First-principles data

Within HSE06 hybrid DFT, the (100) surface of LaRhAsF (P4/nmm) (12.0 Å film) is found to have a theoretical band gap of 0.00 eV.